Calculated properties

gadolinium oxynitrate (Aem2) by r²SCAN -> calculated density 5.07 g cm⁻³, formation energy with respect to competing phases 2 meV/atom, atomization energy per atom 5.13 eV atom⁻¹
Y2Sc3Pd4Si6 (yttrium scandium palladium silicide) (Immm) by r²SCAN -> magnetic moment 0.0 Bohr magnetons per atom
Ca7MgSc16Se32 (calcium magnesium scandium selenide) (C2/m), spin-restricted by HSEsol -> calculated bandgap energy 1.4 eV
CaHo2O4 (calcium holmium oxide) (Fd-3m) by HSE -> electronic part of the relative permittivity (ε_el) 3.30, lowest zone-centre optical mode frequency 73 cm-1, highest zone-centre vibrational frequency including the LO shift 580 cm-1
Mn2Si (manganese silicide) (I4/mmm) by r²SCAN -> K_0 119 GPa
Zr2GaC (P63/mmc), (10-10) surface by r²SCAN -> ΔE_H* (r2SCAN) -0.89 eV
NbGe (P213), interstitial He by r²SCAN -> change in total magnetic moment of the cell on adding one He atom 0.00 μ_B
intermetallic Ba2ZnGa (P21/m) by revTPSS -> calculated density 5.10 g cm⁻³, density of states at the Fermi level 0.81 per eV per atom
Ba7PbRu16O48 (barium lead ruthenium oxide) (P-31m) by r²SCAN -> formation enthalpy -1.6 eV atom⁻¹
Mg7CdV8O16 (magnesium cadmium vanadium oxide) (P-1) by HSE -> calculated bandgap energy 2.5 eV
Ga4Al2O9 (P-3c1) by HSE -> electron Fermi-surface complexity factor calculated with the HSE06 hybrid functional 1, smallest principal electron effective mass (HSE06) 0.31 m0, largest principal electron effective mass (HSE06) 0.33 m0, smallest HSE06 direct gap between the first and second conduction bands near the band edge 1.17 eV, assured n-type complexity factor calculated with the HSE06 hybrid functional 1, assured conduction-band density of states effective mass at the HSE06 level 0.31 m0
NaC5H2O5N3·2H2O (P21/m), (001) facet by DD-RSH-CAM, as a correction to r²SCAN (remark: about 0.4 eV less on a face of like energy) -> depth of the DD-RSH-CAM conduction band minimum below the vacuum level 2.96 eV, DD-RSH-CAM ionization potential of the most stable surface 8.39 eV
Mg31WC48 (magnesium tungsten carbide) (Cm) by r²SCAN -> largest atomic magnetic moment 0.76 μ_B, magnetic polarization J 0.00 T, min(E_non-FM) − E_FM -2 meV per magnetic atom
NaAu3Ge (Pa-3) by r²SCAN -> K_0 78 GPa
PtVO4 (platinum vanadium oxide) (Cmmm) by HSE -> volume 10 A^3/atom
CdZn2Se3 (cadmium zinc selenide) (Cc), substitutional Ge impurity at the Se site by the study of a defect (r²SCAN+rVV10, against HSE06's band edges, with one trapped carrier's self-interaction removed) -> defect formation energy for a midgap Fermi level, minimized over the allowed atomic chemical potentials 2.32 eV, E_form (lowest-energy defect site, midgap E_F, growth conditions favouring the defect) 2.23 eV